DFT results

Within r²SCAN, trigonal Bi2PtSc6 [P31m] is found to have an electronic DOS in a window of about ±0.4 eV centered on the Fermi energy of 1.097 states/eV per atom.
Within HSE06, the neutral point defect Zn(Mg) in rhombohedral ordered Mg0.5Zn0.5Ga2O4 [R3m] (56-atom supercell, elemental reference states) (remark: doubtful: it includes the strain energy of another functional's geometry) is found to have an E_form of 2.91 eV.
Within r²SCAN, rhombohedral LuPo2Tl [R-3m] is found to have an effective mass of electrons of 0.40 m_0.
the trigonal Au3CuIn2Sn3 (11-20) surface [P3m1] (9.2 Å thin film) was studied in N12 (remark: doubtful), where its electronic DOS in a window of about ±0.2 eV centered on the Fermi energy equals 0.337 states/eV per atom.
Within r²SCAN, the (101) surface of MoCuAl4 [P4/mmm] (10.1 Å film) is found to have an electronic DOS in a window of about ±0.2 eV centered on the Fermi energy of 0.617 states/eV per atom.
orthorhombic AgMnS4Zr [Imma] was studied in BEEF-vdW (remark: not the ground state), where its calculated electronic band gap equals 0.00 eV.
Within GGA-PBEsol, orthorhombic ordered Hf1.5Zr0.5Co [Pmc2_1] is found to have a lattice parameter a of 4.331 Å, a b-axis length of 7.755 Å, a c lattice constant of 6.299 Å, a volumetric mass density of 11.69 g/cm^3, an average nearest-neighbour interatomic distance of 2.502 Å and a smallest interatomic separation of 2.488 Å.
Within GGA-PBEsol, UVMoO6 [Cm] is found to have a volumetric mass density of 7.164 g/cm^3, an average nearest-neighbour interatomic distance of 1.966 Å, a lattice parameter a of 10.11 Å, a b-axis length of 3.746 Å, a c lattice constant of 6.855 Å and a conventional-cell β of 120.8 degrees.
orthorhombic Ba2BrClCuO2 [Fmm2] was studied in LDA, where its V/N equals 19.5 A^3/atom.
Within r2SCAN+rVV10, W4Te5S3 [Cm] is found to have an avg. distance from S to its 3 NNs of 2.416 Å and an avg. distance from Te to its 3 NNs of 2.721 Å.
Within sX-LDA, the (100) surface of Mg2Si [P4/nmm] (10.3 Å film) (remark: doubtful: it includes the strain energy of another functional's geometry) is found to have a surface energy γ of 0.86 J m-2.
the monoclinic Ag2BaSe2SiTe2 (100) surface [C2] (3.7 Å thin film) was studied in TASK, where its CBM depth below vacuum equals 2.42 eV.
Within r2SCAN+SOC, the point defect W(Mo) in trigonal C4MoSi2Ta [P3m1] (1 out of 4) is found to have an electronic DOS in a window of about ±0.4 eV centered on the Fermi energy of 0.332 states/eV per atom.
hexagonal Au2In3IrY3 [P-62m] was studied in GGA-PBEsol, where its lowest optical-branch frequency at the BZ center (negative for an imaginary mode) equals 75.35 1/cm.
Within PBEsol+D3(BJ), the monoclinic AlAs5BGa3 (010) surface [Cm] (7.7 Å thin film) is found to have an E_vac − E_VBM of 4.98 eV.
monoclinic ordered TiPtS1.5Se2.5 [Pm] was studied in r2SCAN+D3(BJ), where its lattice parameter a equals 6.188 Å, its b-axis length equals 3.573 Å and its c lattice constant equals 11.31 Å.